Formula & Symmetry & Case & Functional & Remark & Result & expt. \\
\hline
ordered Mg$_{0.25}$Hg$_{0.25}$Zn$_{0.5}$Te & P$\bar{4}$m2 & -1.5% uniaxial strain along [100] & DFT-PBE & - & reciprocal of the direction-averaged inverse hole effective mass 0.168 m₀; E(ε) − E(0) 1.081 meV per atom; σ$_{uniaxial}$ (tensile > 0) -0.716 GPa & - \\
CaSnPbCl6 & P312 & +1.2% biaxial strain in the (0001) plane & revTPSS & - & reciprocal of the direction-averaged inverse hole effective mass 0.852 m₀ & - \\
SnPbSi$_{2}$O$_{8}$ & Pm & - & vdW-DF-cx & - & reciprocal of the direction-averaged inverse hole effective mass 3.357 m₀ & - \\
rubidium lutetium silver iodide (Rb$_{2}$LuAgI$_{6}$) & Fm$\bar{3}$m & - & DFT-r2SCAN & - & reciprocal of the direction-averaged inverse hole effective mass 0.497 m₀ & - \\
indium gallium oxide (InGaO$_{3}$) & R$\bar{3}$ & +1.12% shear strain between [1-100] and [11-20] & DFT (LDA) & doubtful & reciprocal of the direction-averaged inverse hole effective mass 1.651 m₀ & - \\
ordered In$_{0.2}$Ga$_{0.4}$Al$_{0.4}$P & R3m & +3% biaxial strain in the (11-20) plane & DFT-PBE & - & reciprocal of the direction-averaged inverse hole effective mass 0.263 m₀; E(ε) − E(0) 19.62 meV per atom; average in-plane stress (σ$_{xx}$ + σ$_{yy}$)/2 (tensile > 0) 4.507 GPa & - \\
IGZO & R3m & +0.75% biaxial strain in the (0001) plane & PBE+D3(BJ) & doubtful & reciprocal of the direction-averaged inverse hole effective mass 0.972 m₀ & - \\
molybdenum(VI) oxide & Ama2 & - & DFT (LDA) & doubtful & reciprocal of the direction-averaged inverse hole effective mass 2.801 m₀ & - \\
lanthanum chromium oxide (La$_{2}$CrO$_{6}$) & I$\bar{4}$2m & -1.5% biaxial strain in the (001) plane, other dimensions held & WC & doubtful & reciprocal of the direction-averaged inverse hole effective mass 2.206 m₀ & - \\
calcium zinc oxide (Ca$_{2}$Zn$_{5}$O$_{7}$) & R3m & - & DFT-PBE & - & reciprocal of the direction-averaged inverse hole effective mass 0.915 m₀ & - \\
bismuth(III) sulfide & - & free-standing 2D crystal, +2% biaxial strain in its plane & DFT (LDA) & - & reciprocal of the direction-averaged inverse hole effective mass 1.399 m₀; E(ε) − E(0) 4.400 meV per atom; mean in-plane 2D stress (positive = tensile) 0.899 N/m & - \\
γ-gallium(II) selenide & R3m & +1% biaxial strain in the (0001) plane & PBE+D3(BJ) & - & reciprocal of the direction-averaged inverse hole effective mass 0.167 m₀; E(ε) − E(0) 1.427 meV per atom; average in-plane stress (σ$_{xx}$ + σ$_{yy}$)/2 (tensile > 0) 1.042 GPa & GaSe (phase not stated): hole mass = 0.5 m_e (density-of-states, approximate value, p-type, Hall constant) \\
ordered In$_{0.5}$Ga$_{0.5}$AlO$_{3}$ & R3 & +1.5% biaxial strain in the (0001) plane, other dimensions held & DFT-PBEsol & - & reciprocal of the direction-averaged inverse hole effective mass 2.540 m₀; E(ε) − E(0) 6.739 meV per atom; average in-plane stress (σ$_{xx}$ + σ$_{yy}$)/2 (tensile > 0) 7.589 GPa & - \\
ordered Ge$_{1.5}$Si$_{1.5}$N$_{4}$ & P$\bar{6}$ & - & DFT-PBEsol & doubtful & reciprocal of the direction-averaged inverse hole effective mass 4.592 m₀ & - \\
copper scandium gallium oxide (Cu$_{2}$ScGaO$_{4}$) & P$\bar{3}$m1 & - & LDA+U & - & reciprocal of the direction-averaged inverse hole effective mass 2.816 m₀ & - \\
ordered MgGe$_{0.5}$Si$_{0.5}$O$_{3}$ & Cc & - & PBE+D3(BJ) & - & reciprocal of the direction-averaged inverse hole effective mass 3.760 m₀ & - \\
cubic Sr$_{2}$ZnMoO$_{6}$ & - & -1% biaxial strain in the (110) plane & DFT-PBE & doubtful & reciprocal of the direction-averaged inverse hole effective mass 0.702 m₀ & - \\
indium gallium sulfide (InGaS$_{3}$) & C2/m & -2% biaxial strain in the (100) plane & DFT-PBE & doubtful & reciprocal of the direction-averaged inverse hole effective mass 1.046 m₀ & - \\
ordered In$_{0.5}$Al$_{0.5}$SnO$_{3}$ & R3 & +1% biaxial strain in the (0001) plane & DFT-PBEsol & - & reciprocal of the direction-averaged inverse hole effective mass 2.175 m₀; E(ε) − E(0) 1.886 meV per atom; average in-plane stress (σ$_{xx}$ + σ$_{yy}$)/2 (tensile > 0) 2.687 GPa & - \\
KBiF6 & P42/mcm & - & DFT-PBEsol & doubtful & reciprocal of the direction-averaged inverse hole effective mass 6.022 m₀ & - \\
ZrSnS$_{2}$Se$_{2}$ & P3m1 & - & LDA (VWN) & - & reciprocal of the direction-averaged inverse hole effective mass 0.294 m₀ & - \\
ordered Hf$_{0.5}$Ti$_{0.5}$S$_{2}$ & - & free-standing 2D crystal & optB86b-vdW & - & reciprocal of the direction-averaged inverse hole effective mass 0.195 m₀ & - \\
ZnN4H8Br2 & C2/m & +2% biaxial strain in the (001) plane & GLLB-SC & doubtful & reciprocal of the direction-averaged inverse hole effective mass 1.570 m₀ & - \\
yttrium gallium nitride (Y$_{5}$GaN$_{6}$) & P$\bar{6}$m2 & - & DFT-r2SCAN & - & reciprocal of the direction-averaged inverse hole effective mass 0.353 m₀; G$_{Hill}$ 42.33 GPa; VRH Young's modulus 115.1 GPa; Poisson's ratio (Voigt–Reuss–Hill average) 0.359 & - \\
calcium cadmium zinc oxide (CaCd$_{2}$ZnO$_{4}$) & Cm & - & DFT-PBE & - & reciprocal of the direction-averaged inverse hole effective mass 0.542 m₀; total energy minus that of the Pm configuration in which 46% of pairs are unlike -7.415 meV per atom & - \\
ordered Mg$_{0.25}$Cd$_{0.5}$Zn$_{0.25}$O & Pm & +3% uniaxial strain along [001], other dimensions held & DFT-PBE & - & reciprocal of the direction-averaged inverse hole effective mass 0.352 m₀ & - \\
hexagonal tungsten(VI) oxide & P6/mmm & +2% uniaxial strain along [1-100] & RPBE & doubtful & reciprocal of the direction-averaged inverse hole effective mass 1.860 m₀ & - \\
high quartz (silicon dioxide) & - & +2.4% shear strain between [0001] and [11-20] & vdW-DF2 & doubtful & reciprocal of the direction-averaged inverse hole effective mass 2.401 m₀ & - \\
ordered Ba$_{0.5}$Sr$_{0.5}$ZrO$_{3}$ & P4/mmm & at 4.5 GPa & DFT-r2SCAN & doubtful & reciprocal of the direction-averaged inverse hole effective mass 1.253 m₀ & - \\
zinc-blende SiGe & F-43m & - & DFT-r2SCAN & - & reciprocal of the direction-averaged inverse hole effective mass 0.157 m₀; G$_{Hill}$ 64.29 GPa; VRH Young's modulus 154.0 GPa; elastic modulus C$_{11}$ 149.0 GPa; elastic modulus C$_{12}$ 52.75 GPa & - \\
lanthanum niobate & Cmmm & - & DFT-PBEsol & - & reciprocal of the direction-averaged inverse hole effective mass 1.312 m₀ & - \\
Cs$_{3}$LuCl$_{3}$Br$_{3}$ & R3m & at 1 GPa & DFT-PBE & doubtful & reciprocal of the direction-averaged inverse hole effective mass 2.442 m₀ & - \\